1. PbTi3O7 (space group P2_1/m): r²SCAN net magnetic moment μ 0.0 Bohr magnetons per atom
2. NaSr2CuTi2Ta2O12 (space group P42/n): HSE06 theoretical energy band gap 1.2 eV
3. BiAlO3/NaSbO3 on CaTiO3(001): a dielectric-dependent hybrid with spin–orbit coupling (remark: this method failed a lab check: barrier for electrons) CBM of NaSbO3 relative to BiAlO3 -0.624 eV
4. F-43m ZnS(100) on Pnma GdScO3(100), fit 2: r2SCAN+rVV10 ideal work of separation (W_sep) 0.939 J/m², shortest interatomic distance across the interface 1.95 Å, interface dipole 1.06 eV
5. Si0.8125Ge0.1875/Si0.6875Ge0.3125 on Si(110): HSE06 with spin–orbit coupling CBM of Si0.6875Ge0.3125 relative to Si0.8125Ge0.1875 0.0266 eV, VBM of Si0.8125Ge0.1875 relative to Si0.6875Ge0.3125 -0.134 eV, theoretical band gap of Si0.8125Ge0.1875 0.955 eV, theoretical band gap of Si0.6875Ge0.3125 0.848 eV
6. film of delafossite PtCoO2(0001) on antiperovskite Ti3InN(111), coincidence cell 4: r2SCAN+rVV10 ideal work of separation (W_sep) 6.81 J/m², shortest interatomic distance across the interface 2.32 Å, ΔΦ (PtCoO2 relative to Ti3InN) 0.582 eV
7. Pa2HfSiN2(001) surface (space group Pmmn): r²SCAN surface energy γ 1.7 J/m²
8. junction between ZnSe and Zn0.9375Mg0.0625Se (substrate: GaAs(001)): HSE06 with spin–orbit coupling CBM of Zn0.9375Mg0.0625Se relative to ZnSe 0.00320 eV, VBM of ZnSe relative to Zn0.9375Mg0.0625Se 0.0491 eV, theoretical band gap of ZnSe 2.32 eV, theoretical band gap of Zn0.9375Mg0.0625Se 2.37 eV
9. film of MAX-phase Ti2AlN(0001) on cubic ZnS(111)B, coincidence cell 3: r2SCAN+rVV10 (remark: this method failed a lab check: work of separation) ideal work of separation (W_sep) 3.54 J/m²
10. film of cubic Si(100) on tetragonal HfO2(001): r2SCAN+rVV10 ideal work of separation (W_sep) 1.36 J/m², shortest interatomic distance across the interface 1.71 Å, interface dipole 0.497 eV
11. LaPt3 (space group Pm-3m): r²SCAN modulus of rigidity (G) 49 GPa, Young's modulus E 134 GPa
12. film of α-Al(100) on A15 Nb3Te(100), coincidence cell 3: r2SCAN+rVV10 ideal work of separation (W_sep) 3.39 J/m², shortest interatomic distance across the interface 2.72 Å, ΔΦ (Al relative to Nb3Te) 0.562 eV